Computed values

According to ωB97M-V//r²SCAN+rVV10, the reaction Si3H8 → SiH(SiH3)2* + H* on a-HfO2 slab with 6.7 surface OH per nm² (1.19 nm² surface unit cell) (remark: not checked against measurements; one patch of a glass that a learned potential made) has a reaction energy before product desorption, relative to the separated reactants of 0.29 eV.